Calculated properties

We ran r2SCAN on Cd5Mg2Te7 (space group R3m, #160) (-2.4% uniaxial strain along [0001], other dimensions held) and found that its mean distance to the nearest neighbour is 2.794 Å, its shortest distance from Cd to its first shell of neighbours is 2.808 Å and its longest distance from Cd to its first shell of neighbours is 2.819 Å. We ran r2SCAN on Au5Cd (space group P-62m, #189) (on the lattice of Au5Zn) and found that its mean distance to the nearest neighbour is 2.873 Å and its mean distance from the Cd site to its 12 nearest neighbours is 2.889 Å. When LiFeO2 (space group I41/amd) (spins up-down-up-down) is calculated with PBEsol, the mean distance to the nearest neighbour is 1.947 Å. When La4GeTeSe2 (space group I4/mmm, #139) (on the lattice of La4SnTeSe2) is calculated with PBEsol, the mean distance to the nearest neighbour is 3.078 Å and the mean distance from the Ge site to its 6 nearest neighbours is 3.082 Å.